ZnF<sub>2</sub>(110) slab, reaction ZnI2* → Zn vacancy + ZnI2(g) at a top Zn atom (originally bonded to 5 F), 1.65 nm² surface cell; HSE06-D3(BJ)//r2SCAN+rVV10 (remark: not checked against measurements; a state may be metastable); desorption energy of the etch product 2.48 eV